gas-phase protolysis Co(tmeda)Cl2 + CH3OH → Co(tmeda)(CH3O)Cl + HCl, tmeda: tetramethylethylenediamine by PBE0-D3(BJ)//ωB97X-D3(BJ) (remark: the same calculation in ωB97M-V missed its lab check on transition metals' reaction enthalpies) -> enthalpy change of the reaction at 298 K 97.2 kJ/mol
gas-phase reaction Al(EtCp)(CH3)2 → Al(CH3)2 + EtCp by ωB97M(2)//PBE0-D3(BJ) (remark: not checked against measurements) -> reaction enthalpy Δ_rH at T = 298 K 336.1 kJ/mol
homogeneous gas reaction in which MoOCl3 and SiH2I2 swap ligands to yield MoOCl2I and SiH2ClI by r2SCAN-D4//ωB97X-D3(BJ) (remark: not checked against measurements) -> enthalpy change of the reaction at 298 K -22.7 kJ/mol
W(CO)5 + HI → WHI(CO)5 (gas phase, oxidative addition) by PW6B95-D3(BJ)//ωB97X-D3(BJ) (remark: the same calculation in ωB97M-V missed its lab check on transition metals' reaction enthalpies) -> enthalpy change of the reaction at 298 K -124.2 kJ/mol